Simulation summary

Task: estimate the r²SCAN result for Si3GeN4 [Pm].
Answer: theoretical density 3.412 g/cm3, average distance from each atom to its closest neighbor 1.747 angstrom, unit cell dimension a 4.814 angstrom, b-axis length 2.927 angstrom, c lattice constant 7.355 angstrom and conventional-cell β 90.16 deg